Computed values

Q: What does r²SCAN with half a core hole give for an O atom (of a hydroxyl; neighbours Ga at 1.96 Å (which has 5 O), Ga at 2.28 Å (5 O), In at 2.28 Å (6 O); H at 0.990 Å; 0.99 Å from the defect) at interstitial H (charge +1; as a hydroxyl; nearest metals Ga at 2.4 Å, In at 2.6 Å, Ga at 2.7 Å, In at 2.7 Å and Ga at 2.8 Å) in amorphous In-Ga mixed oxide with a molar In-to-Ga ratio of 2:1 (remark: such values missed their lab check; a learned potential made the glass)?
A: The change in oxygen K-edge X-ray absorption onset energy from that of the same atom without the defect is 1.94 eV and the shift of the intensity-weighted mean energy of the O K-edge absorption vs. the same atom with the defect absent is 1.12 eV.